DFT results

HISS+SOC run on LaInO3 in P21/m, (010) surface, 8.2 Å film finished: ionisation energy = 6.65 eV
HISS run on barytocalcite BaCaC₂O₆, (010) face, 10.4 Å slab finished: ionisation energy = 7.96 eV